r2SCAN run on Cu2SnTeS2 (Cmc21) finished: volume = 22.5 A^3/atom
r2SCAN run on tantalum nickel boride (Ta3NiB3) (Cmcm, no. 63), (131)-oriented surface, spin-unpolarized finished: surface energy σ = 3.50 J/m2
HSE06 run on sodium manganese tin sulfide (Na2MnSnS4) (I-4, no. 82) finished: largest atomic magnetic moment = 4.32 μ_B, magnetization = 0.00 T, energy by which FM order is favored over the best competing order = -4 meV per magnetic atom
rev-vdW-DF2 run on thallium lead selenide (TlPbSe2) (Pmmn, no. 59) finished: volume = 28.6 A^3/atom
r2SCAN run on yttrium germanide (Y3Ge7) (Cmmm, no. 65) finished: shear modulus G = 41 GPa, tensile modulus = 104 GPa
r2SCAN run on Ti6PtIn intermetallic (Pm-3, no. 200) (remark: the magnetic order is undecided) finished: largest atomic magnetic moment = 0.31 μ_B, magnetization = 0.00 T, absolute spin polarisation at the Fermi level = 0.00 %, energy by which FM order is favored over the best competing order = -3 meV per magnetic atom
HSE06 run on calcium gallium oxide (Ca3Ga2O6) (P21/c, no. 14) finished: theoretical lowest direct bandgap = 4.39 eV, theoretical band gap with SOC = 4.37 eV, crystallographic density D_x = 3.97 g/cm3, decomposition energy ΔE_d (compound minus competing phases) = 99 meV/atom
r²SCAN+rVV10 run on Zn3(AsO4)2·4H2O (P-1), (100) surface finished: surface energy σ = 0.58 J/m2
r²SCAN+rVV10 run on Ga4As3P (P-43m) finished: volume = 21.9 A^3/atom
r²SCAN+U+rVV10 run on nickel hydroxide (Ni(OH)2) (P-3m1, no. 164) finished: net magnetic moment μ = 0.00 μB per atom
r2SCAN run on Fe4CoAl intermetallic (P3m1, no. 156) finished: shear modulus G = 71 GPa, tensile modulus = 187 GPa
HSE06 run on SbAsTeSe2 (R3m) finished: theoretical lowest direct bandgap = 0.72 eV
r2SCAN run on nickel silicide (Ni7Si) (Fm-3m, no. 225) finished: bulk modulus B_0 = 224 GPa
the RPA on formation and cohesion (on r²SCAN's orbitals) run on Cu4GaSn intermetallic (Cmcm, no. 63) finished: cohesive energy in the random-phase approximation = 3.27 eV per atom
r2SCAN run on high-temperature clinoenstatite (magnesium metasilicate) (C2/c, no. 15) finished: net magnetic moment μ = 0.00 μB per atom
r²SCAN+U run on Ti8O13 (R-3) finished: E_f = -3.17 eV per atom
r2SCAN run on SrPdIn3 intermetallic (I4mm, no. 107) finished: bulk modulus B_0 = 57 GPa
r2SCAN run on ZrCuSiAs-type LaMnAsO (P4/nmm, no. 129) finished: bulk modulus B_0 = 73 GPa
diffusion Monte Carlo on cohesion (with LDA's fixed nodes) run on LiBeBO3 (P-1, no. 2) finished: DMC cohesive energy = 5.98 eV per atom
r2SCAN run on BaCo2Ge2 (I4/mmm) finished: shear modulus G = 36 GPa, tensile modulus = 90 GPa
r2SCAN run on Y4In2O9 (P21/c) finished: shear modulus G = 50 GPa, tensile modulus = 126 GPa
r²SCAN with spin-orbit coupling in second variation run on Mn11Pd21 intermetallic (P4/mmm, no. 123) finished: r2SCAN orbital moment on the atom with the largest magnetic moment = 0.007 μ_B
r²SCANh run on calcium zinc oxide (Ca4ZnO5) (R-3m, no. 166) finished: net magnetic moment μ = 0.00 μB per atom
r2SCAN run on Ca2PF (R-3m, no. 166), (01-12)-oriented surface (remark: perhaps lowered by a distortion) finished: surface energy σ = 0.35 J/m2